Simulation summary

- ordered Zn0.9375Cd0.0625S0.625Te0.375 (Cm, monoclinic), closely spaced dopants: DFT (LDA) (remark: doubtful: it includes the strain energy of another functional's geometry) interaction energy of the pair (negative for attraction) -0.015 eV
- Fe1 Sn2 Zr6 (P-62m, hexagonal), neutral Sn self-interstitial, 27-atom supercell, elemental reference states: DFT-HSE06 (remark: doubtful: it includes the strain energy of another functional's geometry) formation energy 1.68 eV
- F2 H1 Tl1 (I4/mcm, tetragonal): PET-MAD-S 1.6 (machine-learned potential) formation energy -1.84 eV/atom
- Co2 Cu1 Ti3 (P-3m1, trigonal): DFT-r2SCAN density of states within about 0.2 eV of the Fermi level 0.598 states/eV per atom, spin polarisation near the Fermi level 35.43 %, largest spin moment on one atom 1.485 μB
- Ca1 P4 Sr2 (010) surface (Fdd2, orthorhombic), t_film = 4.3 Å: DFT (LDA) (remark: doubtful: it includes the strain energy of another functional's geometry) surface energy 0.70 J/m2
- Sc2SnO2 (I4/mmm): MACE-MPA-0 (machine-learned potential) shear modulus (Hill average) 31.48 GPa, Young's modulus (Hill average) 81.26 GPa, elastic constant C11 134.1 GPa, elastic constant C12 43.65 GPa, elastic constant C13 31.95 GPa, elastic constant C33 105.6 GPa
- F6 Ga1 Na3 (R-3, rhombohedral): DFT-r2SCAN lattice constant a 5.624 Å, lattice constant c 13.66 Å
- I6 Pb5 S2 (C2/m, monoclinic), two-dimensional (2D) nanosheet, 3-layer-thick film: r²SCAN+rVV10 mean distance to the nearest neighbour 2.995 Å, height between the outermost atoms 20.14 Å, mean spacing of the layers 6.756 Å